First-principles data

| Crystal | System | Method | Remark | Energy change on moving the solute from a substitutional site in bulk HfO₂ to the segregation site [eV] |
|---|---|---|---|---|
| Y substituting for Hf at the (-111) twin boundary in monoclinic HfO2 | substituting for Hf 1.8 Å from the boundary plane, charge -1, one solute atom per 1.32 nm² | r2SCAN | not checked against measurements; no finite-size charge correction; the two grains differ in potential | -0.28 |